Calculated properties

Calculations on Ta2V3CN4 (P3m1) (keeping the Ta2Nb3CN4 lattice) with PBE yield an average distance from each atom to its closest neighbor of 2.207 Å and an average V-site bond length (6 nearest neighbors) of 2.208 Å.